Computed values

formula	symmetry	functional	cell volume per atom [A^3/atom]
orthorhombic LaPSe2S2	Pnnm	r2SCAN+rVV10	26
tetragonal Sr5Ag2O8	I4/mmm	DFT-r2SCAN	15